DFT results

## S3 Ti1 [No. 11], germanium on the sulfur site (Ge_{S}) (site 2 of 3), 1 in 24
r²SCAN+D3(BJ) results
remark: doubtful
substitution energy E_sub: 1.69 eV

## Mg1 Sc1 Y2(110) surface [No. 99], 14.9 Å film
HSE results
near-Fermi-level density of states (DOS, window half-width ≈ 0.2 eV): 1.108 states/eV per atom

## Cu3 Nb2 O8(001) surface [No. 2], 17.3 Å film
r²SCAN+D3(BJ) results
remark: not the ground state; doubtful: it includes the strain energy of another functional's geometry
specific surface energy: 1.24 J/m²

## 4H-zinc sulfide, boron at the zinc position (site 2 of 2), 1 in 16
HSE results
calculated E_LUMO − E_HOMO: 0.000 eV

## Cu7 Pd2(112̄0) surface [No. 162], 6.8 Å film
HISS results
remark: doubtful: it includes the strain energy of another functional's geometry
specific surface energy: 1.47 J/m²

## Co3PtNi2 [C2/m], (100) surface, 11.4 Å film
PBEsol+DMFT results
calculated electronic band gap: 0.00 eV

## Ca1 Hf1 Ir1(100) surface [No. 129], 11.2 Å film
HSE results
work function Φ: 3.22 eV

## Ge2 Hf3 [No. 127], tungsten on the germanium site (W_{Ge}), 1 in 12
optPBE-vdW results
remark: doubtful: it includes the strain energy of another functional's geometry
substitution energy E_sub: 2.77 eV